{"compound": "amorphous HfO2 with 6.7 OH per nm²", "system": "reaction O-H* + Hf(NMe2)4 → O-Hf(NMe2)3* + HNMe2 (Hf(NMe2)4 = tetrakis(dimethylamido)hafnium) at a full inhibitor layer of isopropanol (bound by iPrOH + OH* → C3H7O* + H2O; 5.0 per nm²), 1.19 nm² cell", "method": "ωB97M-V//r²SCAN+rVV10", "remark": "not checked against measurements; from a constrained structure, not a true saddle; one patch of a glass that a learned potential made", "TS energy relative to separated reactants [eV]": 3.61, "activation barrier relative to the adsorbed state [eV]": 4.46, "transition-state energy difference between the inhibited and uninhibited surfaces (inhibited − uninhibited, each at its best site) [eV]": 5.74}
{"compound": "bare Ru(0001)", "system": "reaction C2H5S* + H2 → C2H6S + H* at a full inhibitor layer of diethyl sulfide (bound by Et2S → C2H5S* + C2H5*; 2.5 per nm²), 1.57 nm² cell", "method": "r²SCAN+rVV10", "remark": "this method missed its lab check on layers' densities and losses; the reference surface relaxed to a lower form", "TS energy relative to separated reactants [eV]": 0.85, "final-state energy with products adsorbed, relative to reactants at infinite separation [eV]": 0.75, "energy of the separated products relative to the separated reactants [eV]": 1.74, "energy required to desorb the gaseous product [eV]": 0.99}